First-principles data

| crystal | symmetry | system | theory | remark | result | experiment |
|---|---|---|---|---|---|---|
| Bi4 O4 Se3 | Amm2, #38 | - | hybrid DFT (HSE06) | - | calculated min. direct gap 1.59 eV; calculated electronic band gap E$_g$ with SOC included 0.69 eV | - |
| MgMn2Ga2O8 | Imm2 | temperature: 300 | Boltzmann equation in r²SCAN+U | - | r2SCAN+U BTE mode-averaged phonon linewidth normalized by frequency at 300 K 1.27 %; off-diagonal share of the phonon thermal conductivity at 300 K in an r2SCAN+U BTE calculation 1.83 % | - |
| La10Si8O3 | P6/mmm | - | r²SCAN, for the best-conducting or the mean polarisation | above a zero of ε1 at 0.84 eV that is too damped to count | E$_{pl}$ of the lowest plasmon mode (best-conducting or average polarization) 13.35 eV | - |
| dolomite-type barium titanium borate | - | - | DFT (r2SCAN) | - | magnetization M 0.0 Bohr magnetons per atom | - |
| F6 Li1 Mn1 V1 | P321, #150 | - | r²SCAN+U | - | ρ$_{calc}$ 3.61 g cm⁻³; energy above the lowest-energy combination of other phases 10 meV atom⁻¹ | density = 3.705 g/cm³ (trigonal, LiMnGaF6 type, X-ray density) |
| double perovskite Ba2NiMoO6 | Fm-3m | temperature: 300 | Boltzmann equation in PBEsol | - | phonon ⟨Γ/ω⟩ at 300 K (PBEsol, BTE) 1.70 %; coherence fraction κ$_C$/κ$_L$ at 300 K (PBEsol, BTE) 5.14 % | - |
| ordered Cd$_{0.8}$Zn$_{0.2}$Se | R3m, #160 | - | DFT (r2SCAN) | - | bulk modulus K 53 GPa | - |
| Ba1 N2 Si1 | Cmce, #64 | - | Boltzmann equation in r²SCAN | - | off-diagonal fraction κ$_{OD}$/κ$_L$ at 300 K (BTE, r2SCAN) 3.01 %; κ$_{ph}$ anisotropy ratio (max/min, 300 K, r2SCAN-BTE) 2.59; minimum principal component of κ$_{ph}$(300 K) from the BTE at the r²SCAN level 3.85 W/m·K; average frequency-normalised phonon broadening at 300 K at the r2SCAN level 1.3 %; mean κ$_{lat}$ at T = 300 K obtained by solving the phonon Boltzmann equation with r2SCAN force constants 7.64 W/m·K | - |